r2SCAN+rVV10 gives monoclinic HfO$_2$ (P21/c) with 6.25% of its metal sites occupied by Si and 3.12% of its O sites empty, the vacancies being uncompensated (stress-free, one quasi-random Hf30Si2O62 cell) (remark: not checked against measurements) a shortest edge length of the pseudo-cubic unit cell of 5.091 Å, an intermediate axis length of the pseudocubic unit cell of 5.117 Å and a max(a$_{pc}$, b$_{pc}$, c$_{pc}$) of 5.300 Å.
harmonic transition-state theory on RPBE//rev-vdW-DF2 gives the reaction RuO(cod)* → Ru(cod)* + O* on Ru(0001) (cod: 1,5-cyclooctadiene) a decadic logarithm of the forward rate coefficient in s⁻¹ at 200 °C of 9.7, a decadic logarithm of the forward rate coefficient in s⁻¹ at 300 °C of 10.3, a decadic logarithm of the forward rate coefficient in s⁻¹ at 400 °C of 10.7 and a common logarithm of the rate constant of the back reaction in s⁻¹ per site, at 300 °C and unit coverages of 9.1.
r2SCAN+rVV10 gives the etch step (*Si)2(*SiCl)Si• + CF3I(g) → (*Si)2(*SiCl)SiI + CF3(g) (the dangling bond taking I from CF3I) on dimerized Si(100)-(2×1) with one terminal Si-Cl bond per dimer atom (1.18 nm² cell) (remark: its k-points omit Γ, so the gap may be too wide) a pre-reaction highest occupied energy level of the slab with respect to vacuum of -6.04 eV, an E$_{LUMO}$ (slab, before reaction, vs. vacuum) of -4.92 eV, a top of the slab's occupied states relative to vacuum at the end of the step, with any evolved gas removed of -6.11 eV and a vacuum-aligned lowest unoccupied level of the product slab, free of gaseous products of -4.61 eV.
HSE06 on r2SCAN+rVV10 geometries gives polar orthorhombic (space group No. 29) ZrO$_2$ with Ge on 6.25% of cation sites and uncompensated V_O on 3.12% of the O sublattice (stress-free, one quasi-random Zr30Ge2O62 cell, uniform polarization reversal with oxygen crossing the cation planes, through Pbcm) (remark: not checked against measurements) a polarization reversal barrier of 151.6 meV per formula unit.